DFT results

PBEsol predicts that BeCu₂SnS₄ (C2) (remark: doubtful: it relaxed to a cell whose proportions differ from the given one's by over 8%) has a volume per atom of 18 A^3/atom. HSE06 gives In₃Al₆B₂C (C2/m) a calculated electronic band gap of 0.0 eV. TASK predicts that a slab cut parallel to the (010) plane of HgGa₂Se₂ (t_film ≈ 9 Å, surface ∥ parent {11-20}_hex, Te replacing the outermost Se) has an electron affinity (EA) of 3.4 eV. r2SCAN gives an aluminum dopant on a gallium site (Al(Ga)) (11-fold site) in CaPd₄Ga₆ (P6̄m2) (5.56% Al substitution) an electronic density of states near the Fermi level (within about 0.4 eV) of 0.335 states/eV per atom.